First-principles data

We ran rev-vdW-DF2 on solid Sn(C6H6NSe)(Me)2Cl (C6H6NSe has SMILES Cc1cccnc1[Se-]) (crystalline molecular solid, P21/c symmetry, primitive-cell Z = 4) (remark: this method missed its lab check on differences between like compounds; this functional's sublimation energies depend on the pseudopotentials) and found that its static sublimation energy (no vibrations) is 112.3 kJ/mol, its sublimation enthalpy at 298 K (estimated as the static energy minus 2RT) is 107.4 kJ/mol, its energy to separate the crystal into unrelaxed molecules is 121.2 kJ/mol and its energy change of a free molecule on relaxing from its shape in the crystal is -8.8 kJ/mol.
When the sublimation Zn2(C11H17)2(s) → Zn2(C11H17)2(g) (C11H17 has SMILES CCc1c(C)c(C)[c-](C)c1C) (molecular crystal, space group P-1, 2 formula units per primitive cell) is calculated with rev-vdW-DF2 (remark: this method missed its lab check on differences between like compounds; this functional's sublimation energies depend on the pseudopotentials), the static sublimation energy (no vibrations) is 145.5 kJ/mol, the sublimation enthalpy at 298 K (estimated as the static energy minus 2RT) is 140.5 kJ/mol, the energy to separate the crystal into unrelaxed molecules is 152.5 kJ/mol and the energy change of a free molecule on relaxing from its shape in the crystal is -7.0 kJ/mol.
We ran r²SCAN+rVV10//rev-vdW-DF2 on bulk crystalline platinum acetylacetonate [Pt(acac)2] (molecular crystal, SG P-1, 1 f.u./primitive cell) (remark: the same calculation in rev-vdW-DF2 missed its lab check on differences between like compounds) and found that its static sublimation energy (no vibrations) is 138.4 kJ/mol and its sublimation enthalpy at 298 K is 133.4 kJ/mol.
When the sublimation In2(mmp)2(Me)4(s) → In2(mmp)2(Me)4(g) (crystalline molecular solid, P21/c symmetry, primitive-cell Z = 2) is calculated with rev-vdW-DF2 (remark: this method missed its lab check on differences between like compounds; this functional's sublimation energies depend on the pseudopotentials), the static sublimation energy (no vibrations) is 120.5 kJ/mol, the sublimation enthalpy at 298 K (estimated as the static energy minus 2RT) is 115.6 kJ/mol, the energy to separate the crystal into unrelaxed molecules is 124.2 kJ/mol and the energy change of a free molecule on relaxing from its shape in the crystal is -3.7 kJ/mol.
When the sublimation Zn4(OCH2tBu)4(Et)4(s) → Zn4(OCH2tBu)4(Et)4(g) (molecular crystal, space group P42/n, 2 formula units per primitive cell) is calculated with PBE0-D4//rev-vdW-DF2 (remark: the same calculation in rev-vdW-DF2 missed its lab check on differences between like compounds), the static sublimation energy (no vibrations) is 146.4 kJ/mol, the sublimation enthalpy at 298 K is 144.6 kJ/mol and the D4 dispersion part of the static sublimation energy is 174.9 kJ/mol.
When the sublimation 1/2 Mg2(iPr-amd)4(s) → MgC16H34N4(g) (molecular crystal, space group C2/c, 2 formula units per primitive cell) is calculated with r²SCAN+rVV10//rev-vdW-DF2 (remark: the same calculation in rev-vdW-DF2 missed its lab check on differences between like compounds), the static sublimation energy (no vibrations) is 147.8 kJ/mol and the sublimation enthalpy at 298 K (estimated as the static energy minus 2RT) is 142.8 kJ/mol.
When solid Ga(C9H19N)(C3HF6O)3 (C9H19N has SMILES CC1(C)CCCC(C)(C)N1, C3HF6O has SMILES [O-]C(C(F)(F)F)C(F)(F)F) (molecular crystal, space group P21/c, Z = 4 in the primitive cell, hypothetical structure based on the In analogue) is calculated with r²SCAN+rVV10//rev-vdW-DF2 (remark: the same calculation in rev-vdW-DF2 missed its lab check on differences between like compounds), the static sublimation energy (no vibrations) is 158.2 kJ/mol and the sublimation enthalpy at 298 K (estimated as the static energy minus 2RT) is 153.3 kJ/mol.
We ran r²SCAN+rVV10//rev-vdW-DF2 on the phase change VOF3 (solid) → VOF3 (gas) (layered form in space group P21/c, primitive cell containing 4 formula units) (remark: the same calculation in rev-vdW-DF2 missed its lab check on differences between like compounds; the volume may be wrong, to judge by measurements) and found that its static sublimation energy (no vibrations) is 74.9 kJ/mol and its sublimation enthalpy at 298 K is 70.5 kJ/mol.
We ran r²SCAN+rVV10//rev-vdW-DF2 on solid Co(C12H13)2 (C12H13 has SMILES Cc1cc2c(C)ccc(C)[c-]2c1) (molecular crystal, SG P-1, 1 f.u./primitive cell) (remark: the same calculation in rev-vdW-DF2 missed its lab check on differences between like compounds) and found that its static sublimation energy (no vibrations) is 130.6 kJ/mol and its sublimation enthalpy at 298 K (estimated as the static energy minus 2RT) is 125.6 kJ/mol.
We ran r²SCAN-D4//rev-vdW-DF2 on solid Hf(C7H7)(C5H5) (C7H7 has SMILES C1=CC=C[CH-]C=C1) (molecular crystal, space group Pnma, 4 formula units per primitive cell, hypothetical packing copied from the Zr analogue) (remark: the same calculation in rev-vdW-DF2 missed its lab check on differences between like compounds) and found that its static sublimation energy (no vibrations) is 95.7 kJ/mol, its sublimation enthalpy at 298 K is 89.6 kJ/mol and its D4 dispersion part of the static sublimation energy is 52.2 kJ/mol.
When the phase change ZrCl4 (solid) → ZrCl4 (gas) (P2/c chain phase, primitive cell of 2 formula units) is calculated with rev-vdW-DF2 (remark: this method missed its lab check on differences between like compounds; this functional's sublimation energies depend on the pseudopotentials), the static sublimation energy (no vibrations) is 101.0 kJ/mol and the sublimation enthalpy at 298 K is 96.3 kJ/mol.
When the sublimation Al2(mmp)2Cl4(s) → Al2(mmp)2Cl4(g) (molecular crystal, space group P21/c, Z = 2 in the primitive cell, hypothetical structure based on the Ga analogue) is calculated with r²SCAN-D4//rev-vdW-DF2 (remark: the same calculation in rev-vdW-DF2 missed its lab check on differences between like compounds), the static sublimation energy (no vibrations) is 136.3 kJ/mol, the sublimation enthalpy at 298 K (estimated as the static energy minus 2RT) is 131.3 kJ/mol and the D4 dispersion part of the static sublimation energy is 72.5 kJ/mol.